DFT results

Calculations on an O atom (bonded to 1 In and 2 Zn; 3.30 Å from the defect) at an O vacancy holding two H (charge +2; as one H on metal and a hydroxyl; the missing O was bonded to 4 In; nearest metals In at 2.3 Å, In at 2.3 Å, In at 2.3 Å, In at 2.6 Å and Ga at 3.6 Å) in amorphous InGaZnO4 with a low mass density of 5.53 g cm⁻³ with LAK on r²SCAN geometries (remark: such values missed their lab check; a learned potential made the glass) yield a ¹⁷O quadrupole coupling C_Q (eQV_zz/h) of 3.95 MHz.